At the GGA-PBEsol level, W at an interstitial site (W_i) in A-La2O3 (in the lowest-lying minimum on its diffusion path) (remark: not checked against measurements) shows a relaxation volume (charge +2, Fermi level at the valence band top) of 8.5 Å³ and a relaxation volume (charge +2, Fermi level at the conduction band bottom) of 9.2 Å³.
At the r²SCAN+SOC level, Mo2IrB2 [Pnnm] (r2SCAN cell and atomic positions, with b > a > c) shows a ballistic conductance per area (across the (001) plane) of 0.431 ×10¹⁵ S/m², a ballistic conductance per area (across the (100) plane) of 0.341 ×10¹⁵ S/m², a ballistic conductance per area (across the (010) plane) of 0.502 ×10¹⁵ S/m², a ballistic conductance per area (across the (110) plane) of 0.430 ×10¹⁵ S/m², a ballistic conductance per area (across the (101) plane) of 0.419 ×10¹⁵ S/m² and a ballistic conductance per area (across the (011) plane) of 0.445 ×10¹⁵ S/m².
At the transition-state theory on optB88-vdW//r²SCAN+rVV10 level, (ethylcyclopentadienyl)(pyrrolyl)ruthenium adsorbed on a full inhibitor layer of acetic acid (bound by AcOH + NH2* → C2H3O2* + NH3; 4.3 per nm²), less one molecule per cell, on NH2/NH-terminated amorphous Si3N4 (4.3 NH2/nm², 4.3 NH/nm²) (1.16 nm² slab cell, gas phase at 10 Pa) (remark: not checked against measurements; one patch of a glass that a learned potential made; the slab has a lower form; with estimated vibrations) shows a log10 of the equilibrium fractional coverage by the intact molecule, ignoring reactions (250 °C) of -2.9.
At the rev-vdW-DF2//r²SCAN+rVV10 level, the reaction SiH2CH3* → SiH* + CH4(g) (elimination from an adsorbed fragment; the group's CH3 leaves with one of its own H atoms) at the two atoms of one dimer (Ge-SiH2CH3 and Ge-H) on hydrogen-passivated (2×1) reconstruction of the silicon (001) surface, outside the reaction site (2.36 nm² slab cell) (remark: not checked against measurements) shows an activation barrier of 2.61 eV and a reverse barrier (from the adsorbed products) of 1.13 eV.
According to HISS, O at an interstitial site in amorphous In-Ga-Zn oxide (In:Ga:Zn = 1:2:1 at. ratio) (site with a peroxo group for q = 0, binding Ga (1.89 Å) and Zn (2.09 Å) through one O, Zn (2.03 Å) and In (2.16 Å) through the other) (remark: a learned potential made the glass; not checked against measurements, and a related check on crystals missed; one site in one model) has a transition level below conduction band (0/-2) of 1.49 eV and a transition level above valence band (0/-2) of 2.31 eV.
At the r²SCAN+rVV10 level, one Cs atom on free-standing monolayer 1H-MoS2 with two neighbouring S vacancies in the upper face (at the transition state for passing through) shows a deformation energy of the sheet of 8.34 eV.
At the RPBE//rev-vdW-DF2 level, the reaction Ru(C2H5)Cp(CO)2* → Ru(CH3CH)Cp(CO)2* + H* on Ru(0001) shows an activation barrier from the adsorbed reactant of 0.46 eV and an energy of the transition state relative to the gas-phase reactant of 0.12 eV.
According to r²SCAN+rVV10, a fully strained (unrelaxed in-plane) epitaxial Al layer on Pt(100) (3 atomic layers) has a work function of 4.47 eV, a shortest distance from the first layer to substrate Pt of 2.56 Å, a Bader charge per atom of the first layer of 1.45 e and a magnitude of the top layer's Hirshfeld spin moment per atom of 0.00 μB.
At the ωB97X-D3(BJ) level, gaseous GeBrI3⁻ (doublet, anion of: bromotriiodogermane) shows a Hirshfeld charge on the Ge atom of 0.13 e, a Hirshfeld charge on the Br atom of -0.26 e, a least positive Hirshfeld charge on one I atom of -0.30 e, a most positive Hirshfeld charge on one I atom of -0.29 e, a Hirshfeld spin population on the Ge atom of 0.19 and a Hirshfeld spin population on the Br atom of 0.08.
At the r²SCAN-D4//ωB97X-D3(BJ) level, the gas-phase dipolar dissociation e⁻ + Ru(CO)2(N2) → Ru(CO)(N2)⁻ + CO⁺ + e⁻ (remark: not checked against measurements) shows a thermochemical threshold energy at 0 K of 14.37 eV.
According to GGA-PBEsol, non-polar orthorhombic HfO2 (space group Pbcn) co-doped with 6.25 cat.% Lu and 6.25 cat.% Ta (zero stress, one Hf28Lu2Ta2O64 special quasirandom structure (SQS)) (remark: not checked against measurements) has an energy relative to the polar Pca21 phase of 56.8 meV per formula unit.
At the r²SCAN+rVV10 level, wurtzite Al0.75Sc0.25N with Y on 16.7% of the cation sites (stress-free, one quasi-random Al28Sc12Y8N48 cell) shows a mean Bader charge of Al of 2.49 e, a mean Bader charge of Y of 1.97 e, a mean Bader charge of Sc of 1.88 e and a mean Bader charge of N of -2.25 e.
According to binary-encounter-Bethe (BEB) theory on Hartree-Fock orbitals with an ωB97M-V threshold, gaseous GaMe(OAc) (name: (acetato)(methyl)gallium) (remark: not checked against measurements) has a total electron-impact ionization cross section at 50 eV of 11.3 Å², a total electron-impact ionization cross section at 70 eV of 12.3 Å², a total electron-impact ionization cross section at 100 eV of 12.4 Å², a total electron-impact ionization cross section at 200 eV of 10.3 Å², a total electron-impact ionization cross section at 500 eV of 6.43 Å² and a total electron-impact ionization cross section at 1000 eV of 4.03 Å².
At the B2GP-PLYP-D3(BJ)//ωB97X-D3(BJ) level, gaseous HSCH2CH2SH (name: 1,2-ethanedithiol) (remark: not checked against measurements; the ion is at best metastable) shows an adiabatic electron affinity (the anion is in loosely held pieces) of -0.24 eV and an anion vertical detachment energy (the anion is in loosely held pieces) of 2.88 eV.
According to optB88-vdW//rev-vdW-DF2, the reaction CH3CCH* → CH3CC* + H* on Al-terminated RuAl(100) (remark: not checked against measurements; the program warned about an electronic state) has a reaction energy (each species adsorbed separately) of 0.46 eV.
According to r²SCAN ΔSCF on r²SCAN+rVV10 geometries, a C atom (in C6H21HfN3O4Ta; bonded to 3 H and N; one of 6 alike) of the adsorbed product of the step Ta-O-H* + Hf(NMe2)4 → Ta-O-Hf(NMe2)3* + HNMe2 (earlier: TaCl5 binds at O-H and loses Cl as HCl, then H2O replaces the grafted group's Cl with OH, releasing HCl (four times)) on (101) face of alpha-cristobalite SiO2 carrying 4.9 hydroxyls per square nanometre as single silanols (adsorbed at an areal density of 0.61/nm²) (remark: not checked against measurements; the product may have lower forms) has a core-level C 1s binding-energy shift (relative to C bonded to 3 H and N in gaseous Hf(NMe2)4) of -0.38 eV, an initial-state part of the C 1s shift (relative to C bonded to 3 H and N in gaseous Hf(NMe2)4) of 0.51 eV and a final-state (screening) part of the C 1s shift (relative to C bonded to 3 H and N in gaseous Hf(NMe2)4) of -0.89 eV.
At the ωB97M-V/SMD//B3LYP-D4 with no outer waters level, [Ba(C2O4)(H2O)8] (solvent: water) (tricapped trigonal prismatic, singlet, ligand bound by 1 carboxyl O; ligand, in any protonation state: oxalate) shows an intrinsic atomic orbital charge on Ba of 1.82 e, an intrinsic atomic orbital charge on the oxalate ligand of -1.77 e, a mean intrinsic atomic orbital charge per water ligand of -0.01 e and an intrinsic atomic orbital charge on the most positive H of 0.422 e.
According to r²SCAN+rVV10, an N atom (in C8H24N4Ta; bonded to 2 C and Ta, and to Mo of the surface) of reacted Ta(NMe2)5 (split into C8H24N4Ta (on Mo and O) and C2H6N (on Mo)) on p(2×1)-O/Mo(110) (0.5 ML, threefold hollow) (adsorbed at an areal density of 0.89/nm²) (remark: other products may be lower) has a bond length N-C of 1.48 Å, a bond length N-Ta of 2.24 Å, a bond length N-Mo (to the surface) of 2.47 Å and a height above the adsorbate-free surface's top heavy atom of 1.2 Å.
At the rev-vdW-DF2 level, a fully strained (unrelaxed in-plane) epitaxial Ti layer on Ta(110) (remark: the same calculation in r2SCAN+rVV10 missed its lab check on wetting) shows an energy per atom to add monolayer 1 from the unstrained bulk metal (negative if it wets) of -0.21 eV, an energy per atom to add monolayer 2 from the unstrained bulk metal of 0.00 eV, an energy per atom to add monolayer 3 from the unstrained bulk metal of 0.06 eV, a change in surface energy from the first monolayer, against the bulk metal of -0.43 J/m², a binding energy per atom of the first monolayer against free atoms (positive if bound) of 5.59 eV and an energy per atom to bury the first monolayer under the substrate's top layer of 0.33 eV.
At the r²SCAN-D4//ωB97X-D3(BJ) level, the gas-phase dissociative electron attachment e⁻ + Co(acac)2 → Co(acac) + acac⁻ (acac: acetylacetonato) (remark: not checked against measurements) shows a thermochemical threshold energy at 0 K of 1.81 eV.
At the PBE0-D3(BJ) on r²SCAN+rVV10 geometries level, the reaction Si-Si + NH3 → Si-NH2 + H-Si of one molecule with one Si-Si bond in hydrogenated a-Si containing 10 atomic percent hydrogen (represented by H12Si108) (at one 2.45 Å bond picked for a low product, with the attacked Si bonded to 1 H and 3 Si, and the leaving Si to 4 Si at angles of 109°, 119° and 122° to the bond) (remark: a learned potential made the glass; the highest of 2 saddles) shows a calculated gap of the cell at Γ (at the transition state) of 2.13 eV.
At the r²SCAN ΔSCF on r²SCAN+rVV10 geometries level, a Si atom (bonded to 3 C and Cl) of intact adsorbed SiMe3Cl on bare Cu(111) (coverage 1.14 per nm²) (remark: its lab check passed, but had no case like this; the hole is probably overscreened in this small cell) shows a core-level Si 2p3/2 binding energy (from the Fermi level, calibrated to one measured line) of 101.48 eV.
According to binary-encounter-Bethe (BEB) theory on Hartree-Fock orbitals with an ωB97M-V threshold, gaseous Hf(SiMe3)Cl3 (name: trichloro(trimethylsilyl)hafnium) (remark: not checked against measurements; Hartree-Fock's electronic state may differ from DFT's) has an electron-impact ionization rate coefficient (Maxwellian electrons, kT = 2 eV) of 5.6e-16 m³/s, an electron-impact ionization rate coefficient (Maxwellian electrons, kT = 3 eV) of 4.6e-15 m³/s, an electron-impact ionization rate coefficient (Maxwellian electrons, kT = 5 eV) of 3.1e-14 m³/s and an electron-impact ionization rate coefficient (Maxwellian electrons, kT = 10 eV) of 1.7e-13 m³/s.
At the r²SCAN + T-matrix and Boltzmann transport level, substitutional Se (Se_Ge) in diamond-cubic Ge (neutral, defect concentration 1 × 10²⁰ cm⁻³) (remark: this method missed its lab check; rough, as its electronic state depends on the k-points; sensitive to a small gap between the defect's levels) shows a mean phonon-defect scattering rate from the mass change alone (0.5 THz) of 8.4e-05 ns⁻¹, a mean phonon-defect scattering rate from the mass change alone (1 THz) of 0.0015 ns⁻¹, a mean phonon-defect scattering rate from the mass change alone (1.5 THz) of 0.011 ns⁻¹, a mean phonon-defect scattering rate from the mass change alone (2 THz) of 0.097 ns⁻¹, a mean phonon-defect scattering rate from the mass change alone (3 THz) of 0.25 ns⁻¹ and a mean phonon-defect scattering rate from the mass change alone (4 THz) of 0.10 ns⁻¹.
According to r²SCAN-D4//ωB97X-D3(BJ), the gas-phase dissociative ionization e⁻ + CF2I2 → CFI2⁺ + F + 2 e⁻ has a thermochemical threshold energy at 0 K of 12.28 eV.
At the r²SCAN-D4//ωB97X-D3(BJ) level, the gas-phase dissociation Mo(O)MeCl → MoMeCl + O (remark: not checked against measurements) shows a bond dissociation energy at 0 K of 6.73 eV.
According to HSE, polar orthorhombic (Pca21) ZrO2 with Y on 3.12% of the cation sites, Ga on 3.12% of the cation sites and compensating vacancies on 1.56% of the O sites (stress-free, one quasi-random Zr30YGaO63 cell, single domain, axis 1 the long one and 3 along the polarization as counted from fluorite) (remark: not checked against measurements) has a piezoelectric constant e33 of -1.06 C/m², a piezoelectric constant e31 of -1.56 C/m², a piezoelectric constant e32 of -1.53 C/m², a piezoelectric constant e15 of -0.20 C/m² and a piezoelectric constant e24 of 0.70 C/m².
At the rev-vdW-DF2 level, CH3CH2CH adsorbed on Si-terminated TiSi(210) (axes b < c < a) shows a shortest bond from adsorbate C to surface Si of 1.89 Å, a shortest bond from adsorbate C to surface Ti of 2.20 Å, a shortest bond from adsorbate H to surface Ti of 2.01 Å, a longest C-H bond length within the adsorbate of 1.15 Å and a longest C-C bond length within the adsorbate of 1.53 Å.
According to rev-vdW-DF2, N_ad on the Al/Rh-terminated (110) facet of RhAl has a shortest bond from adsorbate N to surface Al of 1.83 Å and a shortest bond from adsorbate N to surface Rh of 2.23 Å.
At the RPBE on rescaled rev-vdW-DF2 geometries level, As in place of one N atom in the top plane of the TiN(100) surface (As moves off-site on relaxation) (remark: the same calculation in rev-vdW-DF2 missed its lab check on pure metals; reference state: run without spin, though it may be magnetic) shows a segregation energy (from the like site 4.3 Å deep, negative if this site is favored) of -5.19 eV.
According to ωB97M-V/C-PCM//B3LYP-D4, the aqueous cleavage of the Si-O bond of Si(OH)2-O in the ring Si(OH)2O(SiH2O) (a cluster model of strained SiO2) by water (3 further explicit waters, in pure water, associative path) (remark: this method missed its lab check; the change with temperature is unreliable) has a log10 of the Eyring rate per bond in s⁻¹ (80 °C, in pure water) of 4.9 and a log10 of the Eyring rate per bond in s⁻¹ (160 °C, in pure water) of 4.7.
At the PBEsol ΔSCF on r²SCAN+rVV10 geometries level, a surface Ni atom (bonded to 4 Si, and to C of the adsorbate; 0.3 Å above the adsorbate-free surface's top heavy atom; one of 2 alike) beside intact adsorbed W(CO)6 on bare (010) surface of NiSi (space group Pnma, b < a and b < c) (adsorbed at an areal density of 0.89/nm²) (remark: its lab check passed, but had no case like this; the thin slab distorts; the surface is metastable, as it has a lower form; its calibration, in a metal, may not carry over; a bond of the surface opens) shows a core-level Ni 2p3/2 binding energy (from the Fermi level, calibrated to one measured line) of 853.34 eV.